formula, space group, case, theory, remark, magnetic moment per atom [μ_B/atom]
F6FeK2Li, P-3m1, -, PBE+U, -, 0.50
Cr4FeMnS8, F-43m, "-3% uniaxial deformation along [110], cell otherwise fixed", DFT-PBEsol, not the ground state, 1.40
In2O7Os2, Fd-3m, -, SCAN, -, 0.36
Fe2Si (diiron silicide), P-3m1, -, DFT-r2SCAN, -, 1.13
Cl4CuK2, P4/mmm, cell parameters taken from K2PdCl4, DFT-PBEsol, -, 0.14
CsCrAs2O7, P-1, -, PBE+U, -, 0.27
H4Na2NiO10Se2, P-1, (100)-plane biaxial strain: -2%, mBJ, -, 0.11
Fe2IrOsTa4, R-3m, under uniaxial strain of -1.2% in the [0001] direction, DFT-PBEsol, -, 0.43
W6Mn11B5, C2/m, -, DFT-PBE, -, 0.04
Sn2V, P6422, under uniaxial strain of +2.4% in the [0001] direction, DFT-PBE, -, 0.25
FeMnPt6, P4/mmm, "+1.5% uniaxial deformation along [110], cell otherwise fixed", DFT-r2SCAN, -, 1.18
Cr4MnO8Zn, I-4m2, -, DFT-r2SCAN, -, 0.00
MoNi6O12, R-3, -, PBE+U, -, 0.32
BeCl4Cu, P-4m2, -, PBE+D3(BJ), -, 0.07
Fe2O4Pb, Cc, shear strain of +1.5% between the [010] and [001] directions, DFT (LDA), -, 0.00
CaMn4O12Zn3, Im-3, -, DFT-r2SCAN, -, 0.60